| Compound | Symmetry | System | Method | Result |
|---|---|---|---|---|
| SnSr₄P | P4/mmm | - | HSE06 hybrid DFT | near-Fermi-level density of states (DOS, window half-width ≈ 0.2 eV) 0.379 states/eV per atom |
| Au₂Ti₃Ta | Amm2 | - | vdW-DF-cx | near-Fermi-level density of states (DOS, window half-width ≈ 0.2 eV) 0.950 states/eV per atom |
| Ti₂Te | P6₃/mmc | - | HISS+SOC | near-Fermi-level density of states (DOS, window half-width ≈ 0.2 eV) 0.488 states/eV per atom |
| black phosphorus (P) | - | [100] axis strained uniaxially by -0.75% | HSE06+D3(BJ) | near-Fermi-level density of states (DOS, window half-width ≈ 0.2 eV) 0.018 states/eV per atom; ΔE vs. the undeformed cell 0.558 meV/atom; uniaxial normal stress (compression negative) -1.341 GPa |